Simulation summary

compound, symmetry, functional, result
gallium(III) telluride (Ga₂Te₃), "Cc, no. 9", "the study of doping limits (r²SCAN, against HSE06's band edges)", "n-type doping limit below the CBM 0.17 eV; lowest Fermi level attainable by p-type doping, referenced to the VBM -0.18 eV"
Na2GeSe3, P21/c, "the study of doping limits (r²SCAN, against HSE06's band edges)", n-type doping limit below the CBM 0.81 eV
aluminum tantalate (AlTaO₄), "Pbcn, no. 60", "the study of doping limits (r²SCAN, against HSE06's band edges)", "n-type doping limit below the CBM 0.14 eV; lowest Fermi level attainable by p-type doping, referenced to the VBM 1.59 eV"
chalcopyrite copper aluminum ditelluride, -, "the study of doping limits (r²SCAN, against HSE06's band edges)", "n-type doping limit below the CBM 1.30 eV; lowest Fermi level attainable by p-type doping, referenced to the VBM -0.30 eV; larger of the doping-limit offsets EC − E_lim(n) and E_lim(p) − EV 1.30 eV"
InSbS₄, "P2/m, no. 10", "the study of doping limits (r²SCAN+rVV10, against HSE06's band edges)", "n-type doping limit below the CBM -0.30 eV; lowest Fermi level attainable by p-type doping, referenced to the VBM 0.65 eV"
lisiguangite (BiCuPtS₃), -, "the study of doping limits (r²SCAN, against HSE06's band edges)", "n-type doping limit below the CBM -0.13 eV; lowest Fermi level attainable by p-type doping, referenced to the VBM -0.39 eV"
Ag₂HfTe₃, "C2/m, no. 12", "the study of doping limits (r²SCAN+rVV10, against HSE06's band edges)", "n-type doping limit below the CBM 0.53 eV; lowest Fermi level attainable by p-type doping, referenced to the VBM 0.03 eV; lower of the two doping limits, each measured into the gap from its band edge 0.03 eV"
Sn₂SeBr₂, "R-3m, no. 166", "the study of doping limits (r²SCAN+rVV10, against HSE06's band edges)", n-type doping limit below the CBM 0.66 eV
Y2O2(TeO3), P21/c, "the study of doping limits (r²SCAN, against HSE06's band edges)", "n-type doping limit below the CBM 1.62 eV; lowest Fermi level attainable by p-type doping, referenced to the VBM 2.31 eV"
cadmium stannate (Cd₂SnO₄), "R-3, no. 148", "the study of doping limits (r²SCAN, against HSE06's band edges)", "n-type doping limit below the CBM -0.99 eV; lowest Fermi level attainable by p-type doping, referenced to the VBM 1.80 eV"
AgCd₂AlS₄, "I-42m, no. 121", "the study of doping limits (r²SCAN, against HSE06's band edges)", "n-type doping limit below the CBM 0.42 eV; lowest Fermi level attainable by p-type doping, referenced to the VBM 0.74 eV; larger of the doping-limit offsets EC − E_lim(n) and E_lim(p) − EV 0.74 eV"
MgCd₄Se₅, "I-4, no. 82", "the study of doping limits (r²SCAN+rVV10, against HSE06's band edges)", "n-type doping limit below the CBM -0.67 eV; lowest Fermi level attainable by p-type doping, referenced to the VBM 0.05 eV"
Sn2As2Te5, P-3m1, "the study of doping limits (r²SCAN+rVV10, against HSE06's band edges)", "n-type doping limit below the CBM 0.58 eV; lowest Fermi level attainable by p-type doping, referenced to the VBM -0.30 eV"
Ag2AlBS4, I-4, "the study of doping limits (r²SCAN, against HSE06's band edges)", n-type doping limit below the CBM 1.66 eV
Ba₃In₂O₅Cl₂, "I4/mmm, no. 139", "the study of doping limits (r²SCAN, against HSE06's band edges)", "n-type doping limit below the CBM 0.07 eV; lowest Fermi level attainable by p-type doping, referenced to the VBM 0.54 eV"
Ga₄AsP₃, "Amm2, no. 38", "the study of doping limits (r²SCAN+rVV10, against HSE06's band edges)", "n-type doping limit below the CBM -0.02 eV; lowest Fermi level attainable by p-type doping, referenced to the VBM -0.74 eV; lower of the two doping limits, each measured into the gap from its band edge -0.74 eV"
CdZnGe₂P₄, "I-4, no. 82", "the study of doping limits (r²SCAN, against HSE06's band edges)", "n-type doping limit below the CBM 0.249 eV; lowest Fermi level attainable by p-type doping, referenced to the VBM 0.13 eV"
orthorhombic ZnGeN2, Pna21, "the study of doping limits (r²SCAN+rVV10, against HSE06's band edges)", "n-type doping limit below the CBM 0.00 eV; lowest Fermi level attainable by p-type doping, referenced to the VBM 1.25 eV; larger of the doping-limit offsets EC − E_lim(n) and E_lim(p) − EV 1.25 eV"
NaBeSb, "P6₃/mmc, no. 194", "the study of doping limits (r²SCAN, against HSE06's band edges)", "n-type doping limit below the CBM -0.03 eV; lowest Fermi level attainable by p-type doping, referenced to the VBM -0.41 eV"
barium copper sulfur fluoride (BaCuSF), "P4/nmm, no. 129", "the study of doping limits (r²SCAN, against HSE06's band edges)", "n-type doping limit below the CBM 1.86 eV; lowest Fermi level attainable by p-type doping, referenced to the VBM -0.43 eV"
LaIn₃S₆, "P2₁/m, no. 11", "the study of doping limits (r²SCAN, against HSE06's band edges)", n-type doping limit below the CBM -0.05 eV
defect chalcopyrite HgAl₂S₄, -, "the study of doping limits (r²SCAN, against HSE06's band edges)", "n-type doping limit below the CBM 0.33 eV; lowest Fermi level attainable by p-type doping, referenced to the VBM 1.18 eV; larger of the doping-limit offsets EC − E_lim(n) and E_lim(p) − EV 1.18 eV"
zinc diphosphide (ZnP₂), "C2/c, no. 15", "the study of doping limits (r²SCAN+rVV10, against HSE06's band edges)", "n-type doping limit below the CBM -0.35 eV; lowest Fermi level attainable by p-type doping, referenced to the VBM -1.10 eV"
CuAuInGaSe₄, "I-4, no. 82", "the study of doping limits (r²SCAN, against HSE06's band edges)", "n-type doping limit below the CBM 0.39 eV; lowest Fermi level attainable by p-type doping, referenced to the VBM 0.09 eV"
ZnInON, "Pca2₁, no. 29", "the study of doping limits (r²SCAN, against HSE06's band edges)", "n-type doping limit below the CBM -1.09 eV; lowest Fermi level attainable by p-type doping, referenced to the VBM 1.41 eV; lower of the two doping limits, each measured into the gap from its band edge -1.09 eV"
KLaGeS₄, "P2₁, no. 4", "the study of doping limits (r²SCAN, against HSE06's band edges)", n-type doping limit below the CBM 0.96 eV
lead metaniobate (PbNb₂O₆), "Pnma, no. 62", "the study of doping limits (r²SCAN, against HSE06's band edges)", "n-type doping limit below the CBM 0.25 eV; lowest Fermi level attainable by p-type doping, referenced to the VBM 1.15 eV"
Al5C3N, P63mc, "the study of doping limits (r²SCAN, against HSE06's band edges)", "n-type doping limit below the CBM 0.45 eV; lowest Fermi level attainable by p-type doping, referenced to the VBM 1.20 eV"
CsSmSiS₄, "P2₁2₁2₁, no. 19", "the study of doping limits (r²SCAN, against HSE06's band edges)", n-type doping limit below the CBM 0.51 eV
copper indium telluride (CuInTe₂), "I-42d, no. 122", "the study of doping limits (r²SCAN, against HSE06's band edges)", "n-type doping limit below the CBM 0.22 eV; lowest Fermi level attainable by p-type doping, referenced to the VBM -0.31 eV; lower of the two doping limits, each measured into the gap from its band edge -0.31 eV"
CaPtO₃, "Cmcm, no. 63", "the study of doping limits (r²SCAN, against HSE06's band edges)", "n-type doping limit below the CBM 0.51 eV; lowest Fermi level attainable by p-type doping, referenced to the VBM -0.78 eV"
PrSF, "P4/nmm, no. 129", "the study of doping limits (r²SCAN+rVV10, against HSE06's band edges)", "n-type doping limit below the CBM -1.29 eV; lowest Fermi level attainable by p-type doping, referenced to the VBM -0.07 eV; larger of the doping-limit offsets EC − E_lim(n) and E_lim(p) − EV -0.07 eV"